{"compound": "alpha-Al2O3", "space_group": "R-3c", "system": "interstitial Al, charge +2, spin 1/2, about C3 symmetry, nucleus: Al with 3 O at 1.77 Å and 1 Al at 2.25 Å, with the most spin", "method": "DD-PBE0 on HSE06 geometries", "remark": "this charge is never the stable one; the isotropic part lacks core polarization", "a_iso(²⁷Al) [MHz]": 1337, "²⁷Al dipolar hyperfine coupling b (A∥ = a_iso + 2b) [MHz]": 49.2}